DFT results

## α-quartz-type GaAsO4
HSE06 hybrid DFT results
HSE06 Fermi surface complexity factor for electrons: 1
HSE06 conduction-band effective mass in the light-mass direction: 0.41 mₑ
HSE06 conduction-band effective mass in the heavy-mass direction: 0.45 mₑ
smallest HSE06-calculated vertical energy difference between the electron band and the next band near the CB edge: 1.36 eV
assured electron complexity factor (HSE06): 1
assured electron DOS mass mde calculated with the HSE06 hybrid functional: 0.43 mₑ

## Ca2SnO4 (Pbam)
HSE06 hybrid DFT results
HSE06 Fermi surface complexity factor for electrons: 1
HSE06 conduction-band effective mass in the light-mass direction: 0.32 mₑ
HSE06 conduction-band effective mass in the heavy-mass direction: 0.46 mₑ
smallest HSE06-calculated vertical energy difference between the electron band and the next band near the CB edge: 1.42 eV
assured electron complexity factor (HSE06): 1
assured electron DOS mass mde calculated with the HSE06 hybrid functional: 0.39 mₑ

## CdSb-type ZnAs
HSE06 hybrid DFT results
HSE06 Fermi surface complexity factor for electrons: 7.5
HSE06 conduction-band effective mass in the light-mass direction: 0.19 mₑ
HSE06 conduction-band effective mass in the heavy-mass direction: 0.22 mₑ
smallest HSE06-calculated vertical energy difference between the electron band and the next band near the CB edge: 0.29 eV
assured electron complexity factor (HSE06): 7.5
assured electron DOS mass mde calculated with the HSE06 hybrid functional: 0.79 mₑ

## rhombohedral SrGa2As2O7 (R32, no. 155)
HSE06 hybrid DFT results
HSE06 Fermi surface complexity factor for electrons: 4.9
HSE06 conduction-band effective mass in the light-mass direction: 1.12 mₑ
smallest HSE06-calculated vertical energy difference between the electron band and the next band near the CB edge: 0.81 eV
assured electron complexity factor (HSE06): 4.9
assured electron DOS mass mde calculated with the HSE06 hybrid functional: 4.81 mₑ
smallest HSE06 direct gap between the first and second conduction bands near the band edge (up to 5 eV): 0.81 eV

## monoclinic CaGa4O7 (C2/c, no. 15)
HSE06 hybrid DFT results
HSE06 Fermi surface complexity factor for electrons: 1
HSE06 conduction-band effective mass in the light-mass direction: 0.37 mₑ
HSE06 conduction-band effective mass in the heavy-mass direction: 0.39 mₑ
smallest HSE06-calculated vertical energy difference between the electron band and the next band near the CB edge: 2.84 eV
assured electron complexity factor (HSE06): 1
assured electron DOS mass mde calculated with the HSE06 hybrid functional: 0.38 mₑ

## monoclinic In3AsP2 (Cc, no. 9)
HSE06 hybrid DFT results
HSE06 Fermi surface complexity factor for electrons: 0.9
HSE06 conduction-band effective mass in the light-mass direction: 0.07 mₑ
HSE06 conduction-band effective mass in the heavy-mass direction: 0.07 mₑ
smallest HSE06-calculated vertical energy difference between the electron band and the next band near the CB edge: 0.82 eV
assured electron complexity factor (HSE06): 0.9
assured electron DOS mass mde calculated with the HSE06 hybrid functional: 0.07 mₑ

## tetragonal BaTe3 (P-42_1m, no. 113)
HSE06 hybrid DFT results
HSE06 Fermi surface complexity factor for electrons: 1.8
HSE06 conduction-band effective mass in the light-mass direction: 0.54 mₑ
HSE06 conduction-band effective mass in the heavy-mass direction: 1.04 mₑ
smallest HSE06-calculated vertical energy difference between the electron band and the next band near the CB edge: 0.24 eV
assured electron complexity factor (HSE06): 1.8
assured electron DOS mass mde calculated with the HSE06 hybrid functional: 0.95 mₑ

## rhombohedral ordered PbTe0.5Se0.5 (R-3m, no. 166)
HSE06 hybrid DFT results
HSE06 Fermi surface complexity factor for electrons: 3.6
HSE06 conduction-band effective mass in the light-mass direction: 0.06 mₑ
HSE06 conduction-band effective mass in the heavy-mass direction: 0.07 mₑ
smallest HSE06-calculated vertical energy difference between the electron band and the next band near the CB edge: 1.4 eV
assured electron complexity factor (HSE06): 1.1
assured electron DOS mass mde calculated with the HSE06 hybrid functional: 0.06 mₑ

## tetragonal ordered Mg0.5Hg0.5Se (I-42d, no. 122)
HSE06 hybrid DFT results
HSE06 Fermi surface complexity factor for electrons: 0.9
HSE06 conduction-band effective mass in the light-mass direction: 0.15 mₑ
HSE06 conduction-band effective mass in the heavy-mass direction: 0.16 mₑ
smallest HSE06-calculated vertical energy difference between the electron band and the next band near the CB edge: 2.12 eV
assured electron complexity factor (HSE06): 0.9
assured electron DOS mass mde calculated with the HSE06 hybrid functional: 0.15 mₑ

## Ba6BiP3 (P21/m)
HSE06 hybrid DFT results
HSE06 Fermi surface complexity factor for electrons: 1.8
HSE06 conduction-band effective mass in the light-mass direction: 0.31 mₑ
HSE06 conduction-band effective mass in the heavy-mass direction: 0.74 mₑ
smallest HSE06-calculated vertical energy difference between the electron band and the next band near the CB edge: 0.01 eV
assured electron complexity factor (HSE06): 1.6
assured electron DOS mass mde calculated with the HSE06 hybrid functional: 0.69 mₑ

## monoclinic Mg2CdSe3 (Cc, no. 9)
HSE06 hybrid DFT results
HSE06 Fermi surface complexity factor for electrons: 1
HSE06 conduction-band effective mass in the light-mass direction: 0.19 mₑ
HSE06 conduction-band effective mass in the heavy-mass direction: 0.20 mₑ
smallest HSE06-calculated vertical energy difference between the electron band and the next band near the CB edge: 1.47 eV
assured electron complexity factor (HSE06): 1
assured electron DOS mass mde calculated with the HSE06 hybrid functional: 0.19 mₑ

## orthorhombic InAl2N3 (Cmc2_1, no. 36)
HSE06 hybrid DFT results
HSE06 Fermi surface complexity factor for electrons: 1
HSE06 conduction-band effective mass in the light-mass direction: 0.28 mₑ
HSE06 conduction-band effective mass in the heavy-mass direction: 0.30 mₑ
smallest HSE06-calculated vertical energy difference between the electron band and the next band near the CB edge: 2.37 eV
assured electron complexity factor (HSE06): 1
assured electron DOS mass mde calculated with the HSE06 hybrid functional: 0.28 mₑ

## orthorhombic Zn2PN3 (Cmc2_1, no. 36)
HSE06 hybrid DFT results
HSE06 Fermi surface complexity factor for electrons: 1
HSE06 conduction-band effective mass in the light-mass direction: 0.32 mₑ
HSE06 conduction-band effective mass in the heavy-mass direction: 0.39 mₑ
smallest HSE06-calculated vertical energy difference between the electron band and the next band near the CB edge: 1.89 eV
assured electron complexity factor (HSE06): 1
assured electron DOS mass mde calculated with the HSE06 hybrid functional: 0.34 mₑ

## orthorhombic BaGe2 (Pnma, no. 62)
HSE06 hybrid DFT results
HSE06 Fermi surface complexity factor for electrons: 2.4
HSE06 conduction-band effective mass in the light-mass direction: 0.31 mₑ
HSE06 conduction-band effective mass in the heavy-mass direction: 0.74 mₑ
smallest HSE06-calculated vertical energy difference between the electron band and the next band near the CB edge: 0.00 eV
assured electron complexity factor (HSE06): 2.4
assured electron DOS mass mde calculated with the HSE06 hybrid functional: 0.78 mₑ

## rock-salt MgSe (Fm-3m)
HSE06 hybrid DFT results
HSE06 Fermi surface complexity factor for electrons: 3.1
HSE06 conduction-band effective mass in the light-mass direction: 0.29 mₑ
HSE06 conduction-band effective mass in the heavy-mass direction: 0.29 mₑ
smallest HSE06-calculated vertical energy difference between the electron band and the next band near the CB edge: 2.11 eV
assured electron complexity factor (HSE06): 3.1
assured electron DOS mass mde calculated with the HSE06 hybrid functional: 0.62 mₑ